Calculations on C10H18O6 in P2_1/c, monoclinic with r²SCAN+rVV10 yield a closest H–O contact distance of 0.98 Å, a closest C–H contact distance of 1.09 Å and a closest C–O contact distance of 1.43 Å.
Calculations on Y3Al4 in Cmcm with DFT (r2SCAN) yield a Fermi-level density of states of 0.71 per eV per atom.
Calculations on RbZnMnCl5 in C2/c with r²SCAN+U+rVV10 yield a CBM effective mass of 0.53 mₑ.
With DFT (r2SCAN), we obtain for the 121Sb Mössbauer spectrum of Sr2Ir4InSb3 in P-4m2, tetragonal a ⟨δ⟩ relative to InSb of 2.26 mm/s.
With r²SCAN shifted to the HSE06 gap, we obtain for HgCrPuO6 in P2_1/c, monoclinic a calculated onset energy in excess of the band gap Eg of 0.00 eV, a direct absorption onset at α = 10 μm⁻¹ of 2.78 eV, a direct-transition absorption coefficient α(589 nm) of 0.00 per μm and a maximum theoretical PV efficiency for a 0.5-micrometer-thick absorber (direct absorption only) of 10.1 %.
Calculations on CsLuCr2O8 in P-3m1, trigonal with DFT (r2SCAN) yield a mean Bader charge on cesium atoms of 0.93 e, a mean Bader charge on lutetium atoms of 2.31 e, a mean Bader charge on chromium atoms of 2.22 e and a mean Bader charge on oxygen atoms of -0.96 e.
Calculations on Cs2PaCl6 in P-3m1, trigonal with r²SCAN+rVV10 yield a magnetic polarization J of 0.040 T.
Calculations on Sr3PbF8 in I4/mmm, tetragonal with DFT (r2SCAN) yield an atomic volume of 16.5 Å3/atom.